First-principles data

Within r2SCAN with HSE06 band edges, a Li-on-Sr substitution (Li_{Sr}) in monoclinic SrSi7N10 in Pc (remark: further charges may be stable) is found to have a unpaired electrons (charge 0) of 1 and a unpaired electrons (charge -1) of 0.00.

Ca4Bi2O in I4/mmm was studied in r2SCAN+rVV10, where its energy above hull equals 0.0 meV/atom, its cohesive energy equals 4.16 eV/atom, its density equals 5.40 g/cm³ and its formation energy with spin-orbit coupling equals -1.734 eV/atom.

The (10-1) surface of monoclinic VTe2 in C2/m (ending in Te over V) was studied in r2SCAN+rVV10, where its outer atoms move out from slab middle (Te) equals -0.07 Å.

The (01-1) face of triclinic C7H8CuIN2O in P-1 (outermost layer H (out of OH2), subsurface OH (out of OH2) and CH, from the bulk band edges) was studied in r2SCAN+rVV10, where its ionization energy equals 4.7 eV.